Computed values

With RPBE//r²SCAN+rVV10, we obtain for 4H-SiC(11-20) with 29.8 F per nm² adsorbed onto the initially bare surface (1.07 nm² surface cell) (remark: a rebuilt layer, which a real surface needn't reach; r2SCAN+rVV10 missed its lab check on level shifts) a change in vacuum level on surface modification, aligned to the potential in the slab interior of 0.96 eV.

Calculations on HCl-modified GaN(0001) (3.8 HCl adsorbed per nm², top Ga initially 75% NH2-capped and 25% NH3-capped) (1.05 nm² surface cell) with rev-vdW-DF2//r²SCAN+rVV10 (remark: a rebuilt layer, which a real surface needn't reach; the polar slab has an unscreened field) yield a change in vacuum level on surface modification, aligned to the potential in the slab interior of 1.29 eV.